According to optB88-vdW//rev-vdW-DF2, splitting of MoO(OH)* into co-products MoO* and OH* on the (110) face of molybdenum (remark: this method puts whole depositions too far uphill) has a Δ$_r$E for separately adsorbed species of 0.16 eV. At the r²SCAN with HSE06 band edges level, a Cd atom occupying a Zr lattice site in polar orthorhombic ZrO$_2$ (remark: a further charge may be stable) shows a most positive thermodynamically stable charge state of 0.00 e and a lowest value of q among the stable charge states of -2 e. At the r²SCAN+rVV10//rev-vdW-DF2 level, the reaction CHCHCC* → CHCHC* + C* on Mo/N-terminated β-Mo2N(001) (remark: not checked against measurements) shows a Δ$_r$E for separately adsorbed species of -0.17 eV. According to ωB97X-D3(BJ), the gas-phase oxidative addition Pt(CH3)2 + NH3 → PtH(CH3)2(NH2) has a S(TS) − S(separated reactants) at 298 K and 1 bar on the singlet spin surface of -147.4 J/(mol K) and a change in zero-point energy on going from the free reactants to the singlet transition state of -0.9 kJ mol⁻¹. According to r²SCAN+rVV10//rev-vdW-DF2, Co(PF$_3$)$_4$ on Al/Co-terminated CoAl(110) (remark: the same calculation in rev-vdW-DF2 missed its lab check; the slab's lower magnetic state isn't used) has a ΔE$_{form}$ (ref. Co(s), HF(g), PH$_3$(g), H$_2$(g)) of -10.44 eV. At the harmonic transition-state theory on optB88-vdW//rev-vdW-DF2 level, splitting of Al(CH$_3$)F* into co-products AlF* and CH$_3$* on the (111) face of rhodium (remark: the same calculation in rev-vdW-DF2 missed its lab check on barriers) shows a lg(k$_{fwd}$/s⁻¹) at 200 °C of 12.1, a lg(k$_{fwd}$/s⁻¹) at 300 °C of 12.1, a lg(k$_{fwd}$/s⁻¹) at 400 °C of 12.2 and a log₁₀(k_−1/s⁻¹), reverse step, per site with θ = 1 for each reacting adsorbate, T = 300 °C of 11.2. At the B2GP-PLYP-D3(BJ)//ωB97X-D3(BJ) level, the gas-phase dissociation CH3CF2CH3 → CH3CFCH3 + F (parent molecule: 2,2-difluoropropane) (remark: not checked against measurements) shows a bond dissociation energy at 0 K of 5.11 eV. At the B2GP-PLYP-D3(BJ)//ωB97X-D3(BJ) level, gaseous SiH(SiH3)2 (name: hydridobis(silyl)silicon) (remark: not checked against measurements) shows an ionisation energy (vertical) of 7.93 eV, a VEA of 1.33 eV, an adiabatic electron affinity E$_{ea}$ of 2.04 eV and an anion VDE of 2.82 eV. According to PBE0-D3(BJ)//ωB97X-D3(BJ), the gas-phase dissociation Zr(OiPr)3 → Zr(OiPr)2 + OiPr (remark: not checked against measurements; a ground state's spin is unsure) has a bond dissociation energy at 0 K of 5.13 eV. According to LAK on r²SCAN geometries, an O atom (bonded to 1 Ga and 3 Zn; 1.80 Å from the defect) at interstitial H (charge -1; as a hydroxyl; nearest metals Zn at 2.3 Å, Ga at 2.4 Å, Zn at 2.6 Å, Ga at 2.7 Å and Zn at 2.7 Å) in amorphous InGaZnO4 (remark: such values missed their lab check; a learned potential made the glass; the structure isn't a minimum in HSE06; it may ionize in a larger cell; metals trap two of the electrons, and in HSE06 such forms are almost never as stable as charge +1; includes a lasting rearrangement of the glass) has an electric quadrupole coupling constant C_Q of the O-17 nucleus of -1.37 MHz. At the B3LYP-D4/C-PCM level, the first transition state (TS1) along the pathway by which NH$_3$ breaks the Al–N bond of Al(OH)$_2$(H$_2$O)-NHAl(OH)$_2$(H$_2$O) (a cluster representing AlN) in water (3 further explicit waters, etchant at 1 mol/L, a path on which the metal first binds the new group; at this point: Al-N forms) shows an internuclear distance of the scissile Al–N bond to the leaving group of 1.908 Å, a magnitude of the unstable-mode frequency of 132 1/cm, an aluminum–nitrogen separation along the forming bond of 3.146 Å and an attack angle relative to the bond to the leaving group of 78 deg. According to r²SCAN+rVV10, indium- and tantalum-doped TiO$_2$ anatase (2 In and 2 Ta in place of titanium in 8 formula units) (most stable of the configurations tested, unstressed P-1 structure) (remark: not checked against measurements) has a calculated band gap of 2.7 eV.